Calculated properties

WC run on KCd2InSe4 [I-42m] (remark: doubtful: it relaxed to a cell whose proportions differ from the given one's by over 8%) finished: lowest optical-branch frequency at the BZ center (negative for an imaginary mode) = 33.58 cm⁻¹
DFT (r2SCAN) run on tetragonal LaVO4 [I41/amd] finished: lowest optical-branch frequency at the BZ center (negative for an imaginary mode) = 84.03 cm⁻¹, average lattice thermal conductivity at room temperature = 8.113 W/mK, lattice thermal conductivity perpendicular to the c axis at room temperature = 7.196 W/mK, κ_L along the c axis at room temperature = 9.947 W/mK, mean phonon thermal conductivity κ_ph at room temperature, excluding phonon-isotope scattering = 8.120 W/mK
DFT (LDA) run on ordered Ta0.25Nb0.75C [Pm-3m] finished: lowest optical-branch frequency at the BZ center (negative for an imaginary mode) = 174.3 cm⁻¹
PET-OMAD-S (machine-learned potential) run on YBiO2S [P3m1] finished: lowest optical-branch frequency at the BZ center (negative for an imaginary mode) = 95.15 cm⁻¹, average lattice thermal conductivity at room temperature = 4.523 W/mK, lattice thermal conductivity perpendicular to the c axis at room temperature = 4.921 W/mK, κ_L along the c axis at room temperature = 3.727 W/mK, mean phonon thermal conductivity κ_ph at room temperature, excluding phonon-isotope scattering = 4.528 W/mK
DFT-PBEsol run on AgCuCdSiTe4 [I-4] finished: lowest optical-branch frequency at the BZ center (negative for an imaginary mode) = 33.19 cm⁻¹
DFT-PBEsol run on Cs2CaCl2I2 [I4/mmm], +3% axial strain in the [100] direction finished: lowest optical-branch frequency at the BZ center (negative for an imaginary mode) = 28.24 cm⁻¹, one-third of the trace of the high-frequency dielectric tensor = 3.085, n_∞ (orientational average) = 1.756
DFT-PBEsol run on PtNiGa [P63/mmc] finished: lowest optical-branch frequency at the BZ center (negative for an imaginary mode) = 85.03 cm⁻¹
DFT-PBEsol run on Ti2Se3 [R-3c], biaxial ε_∥ = +0.5%, (0001) plane finished: lowest optical-branch frequency at the BZ center (negative for an imaginary mode) = 85.64 cm⁻¹
PET-OMat-S (machine-learned potential) run on TiAu2Cu [P4/mmm] finished: lowest optical-branch frequency at the BZ center (negative for an imaginary mode) = 77.43 cm⁻¹
DFT-PBEsol run on TaNb3V2C3 [P3m1] finished: lowest optical-branch frequency at the BZ center (negative for an imaginary mode) = 41.77 cm⁻¹
PET-OMAD-S (machine-learned potential) run on In3Al2P4Sb [R3m], biaxial ε_∥ = +3%, (0001) plane finished: lowest optical-branch frequency at the BZ center (negative for an imaginary mode) = 33.56 cm⁻¹
DFT-PBEsol run on In2Ga2PAs3 [R3m], 4 GPa finished: lowest optical-branch frequency at the BZ center (negative for an imaginary mode) = 34.54 cm⁻¹
hybrid DFT (HSE06) run on YPd2Sn [Fm-3m] (remark: doubtful: differences from other cells or methods may come from unequal k-meshes, smearings or other settings) finished: lowest optical-branch frequency at the BZ center (negative for an imaginary mode) = 55.91 cm⁻¹
DFT-PBEsol run on hexagonal perovskite Ba5Ta4O15, -0.8% axial strain in the [1-100] direction finished: lowest optical-branch frequency at the BZ center (negative for an imaginary mode) = 64.11 cm⁻¹
DFT-PBEsol run on IrRhPt10 [I4/mmm] finished: lowest optical-branch frequency at the BZ center (negative for an imaginary mode) = 52.64 cm⁻¹
r2SCAN+D3(BJ) run on TiMo3S6Te2 [P3m1] finished: lowest optical-branch frequency at the BZ center (negative for an imaginary mode) = 18.09 cm⁻¹
DFT-PBEsol run on Cd5SSe2Te2 [R3m] finished: lowest optical-branch frequency at the BZ center (negative for an imaginary mode) = 36.09 cm⁻¹
DFT-PBEsol run on SrAgO2 [P4/mmm], +1.6% strain along [001], no Poisson relaxation finished: lowest optical-branch frequency at the BZ center (negative for an imaginary mode) = 91.00 cm⁻¹
DFT (r2SCAN) run on CuBi2MnO6 [C2/m] (remark: not the ground state) finished: lowest optical-branch frequency at the BZ center (negative for an imaginary mode) = -37.95 cm⁻¹
SevenNet-l3i5 (machine-learned potential) run on Li2Ba2SbBi [P-6m2] finished: lowest optical-branch frequency at the BZ center (negative for an imaginary mode) = 51.19 cm⁻¹
hybrid DFT (HSE06) run on RbCdTlCl6 [P312] finished: lowest optical-branch frequency at the BZ center (negative for an imaginary mode) = 45.53 cm⁻¹
B3LYP+SOC run on Ba3Al2MoO9 [P-3m1], 4 GPa finished: lowest optical-branch frequency at the BZ center (negative for an imaginary mode) = 33.32 cm⁻¹
DFT (r2SCAN) run on Rb4MgP2 [R-3m] finished: lowest optical-branch frequency at the BZ center (negative for an imaginary mode) = 39.05 cm⁻¹, average lattice thermal conductivity at room temperature = 0.835 W/mK, lattice thermal conductivity perpendicular to the c axis at room temperature = 0.910 W/mK, κ_L along the c axis at room temperature = 0.684 W/mK, mean phonon thermal conductivity κ_ph at room temperature, excluding phonon-isotope scattering = 0.836 W/mK
hybrid DFT (HSE06) run on CuGa3P2Te2 [P-4m2], with the lattice vectors of CuGa3P2Se2 finished: lowest optical-branch frequency at the BZ center (negative for an imaginary mode) = 36.28 cm⁻¹